First-principles data

Within DFT-HSE06, barium oxide (Ba₅O₄) in I4/m (remark: doubtful: it includes the strain energy of another functional's geometry) is found to have a heat of formation of -2.2 eV per atom.
platinum silicide (Pt₃Si) in C2/m was studied in rev-vdW-DF2, where its density of states N(E) averaged over approximately EF ± 0.4 eV equals 0.338 states/eV per atom.
Within HSE12s, the Sc₆GeS₅ (010) surface in C2/m (16.5 Å film) is found to have a density of states N(E) averaged over approximately EF ± 0.2 eV of 0.408 states/eV per atom.
Within DFT-r2SCAN, a neutral Ca vacancy in Ba3Ca in Fm-3m (32-atom cell) is found to have a density of states N(E) averaged over approximately EF ± 0.4 eV of 1.492 states/eV per atom.
Within DFT-PBEsol, the (0001) surface of Sc₄Pt₂Ag intermetallic in R3̄m (7.4 Å film) is found to have a γ_surf of 1.1 J/m2.
The (11-20) surface of MgCdSTe in R3m (10.8 Å film) was studied in DFT-PBEsol, where its γ_surf equals 0.3 J/m2.
Within DFT-r2SCAN, a neutral S interstitial in MgTl2SnS4 in I-42m (32-atom cell, from the pure elements) is found to have a ΔEf of 1.2 eV.
CaCu₃Si₂Ge₂O₁₂ in C2/m was studied in DFT (LDA) (remark: doubtful), where its average electron effective mass equals 5.51 m₀.
Within rVV10, Y2Ni4SnGe3 in P-4m2 is found to have a density of states N(E) averaged over approximately EF ± 0.4 eV of 0.580 states/eV per atom.
Within DFT-HSE06, Sn at the Ag position (Sn_Ag) in monoclinic silver carbonate (1 in 12) (remark: doubtful: it relaxed to a cell whose proportions differ from the given one's by over 8%) is found to have a theoretical largest Eg near the Fermi energy of 1.711 eV and a theoretical ε(lowest unoccupied) − ε(highest occupied) of 0.000 eV. In the lab, undoped Ag2CO3 (monoclinic, P21/m) shows a band gap of 2.5 eV.
The (11-20) surface of Mg2Pb3S3Se2 in R3m (6.0 Å film) was studied in MS2, where its EA equals 4.2 eV.
A neutral Ga-on-Pt antisite in RhPt2Ga2 in P-3m1 (45-atom cell) was studied in DFT-r2SCAN, where its average nearest-neighbor outward relaxation at the defect site equals 0.003 Å and its maximum atomic displacement in the host lattice equals 0.136 Å.
Within r²SCAN+D3(BJ), a neutral Sr vacancy in Sr2Ag3In6 in P31m (33-atom cell, from the pure elements) (remark: doubtful: it includes the strain energy of another functional's geometry) is found to have a ΔEf of 3.2 eV.
The (100) surface of CaAuInGa intermetallic in C2/m (10.4 Å film) was studied in DFT-HSE06 (remark: doubtful: it includes the strain energy of another functional's geometry), where its γ_surf equals 0.8 J/m2.
The neutral Sb vacancy (V_Sb) (site 1 of 4) in Ga₃Al₄P₃Sb₄ in Cm (42-atom cell, from the pure elements) was studied in PET-MAD-S 1.6 (machine-learned potential), where its ΔEf equals 3.1 eV.
Neutral antisite Ni on the Hf sublattice (Ni_Hf) (next to 7 Hf, 4 Ni and 4 Ta) in Hf₃TaNi₂ intermetallic in Fmm2 (36-atom cell) was studied in DFT-r2SCAN, where its density of states N(E) averaged over approximately EF ± 0.4 eV equals 0.926 states/eV per atom.